First-principles data

Mg at the coincidence interface of Rh(111) with N-terminated TiN(111), substituting on the most open Rh site, one solute atom per 1.00 nm², matched at 16:13 surface cells, rotated by 13.9°, TiN strained by -0.4% and -0.4%; r2SCAN (remark: not checked against measurements; an idealized interface, with no sites tried inside the TiN); segregation energy from substitutional solution in bulk rhodium (negative when the solute is bound): -0.13 eV
Hf solute at the Σ3 (112)[1-10] STGB in fcc Rh, solute coverage of one atom per 0.71 nm²; r2SCAN (remark: this method missed its lab check); segregation energy at the most stable site, relative to a substitutional site in bulk Rh (negative = favorable segregation): -0.21 eV
Cr at the Rh(111)/α-quartz SiO2(0001) coincidence interface with O-terminated SiO2, solute replacing the most open Rh atom, one per 0.81 nm², 13:4 surface-cell coincidence, 13.9° rotation, strain on SiO2 -1.5% and -1.5%; r2SCAN (remark: not checked against measurements; an idealized interface, with no sites tried inside the SiO2); segregation energy from substitutional solution in bulk rhodium (negative when the solute is bound): -0.50 eV
molybdenum at the coincidence interface joining Rh(111) to a graphene bilayer, 1 solute per 0.81 nm², 13:16 surface-cell coincidence, twist 13.9°, graphene strain -1.6% and -1.6%; r2SCAN+rVV10 (remark: not checked against measurements; an idealized interface, with no sites tried inside the graphene); segregation energy at the most stable site, relative to a substitutional site in bulk Rh (negative = favorable segregation): -0.40 eV
tungsten at the coincidence-lattice interface of rhodium (111) with the tantalum-terminated (0001) face of WC-type TaN, solute coverage 1 atom per 1.00 nm², 16:13 coincidence cell, 13.9° rotation, TaN strained 1.5% and 1.5%; r2SCAN (remark: not checked against measurements; an idealized interface, with no sites tried inside the TaN); segregation energy at the most stable site, relative to a substitutional site in bulk Rh (negative = favorable segregation): 0.22 eV